Simulation summary

Crystal; Space group; Functional; ΔHf [eV/atom]
SrGe2Sb2; R-3m; PBEsol; -0.31
ZnHg₂CdO₄; Cmmm; r2SCAN; -0.75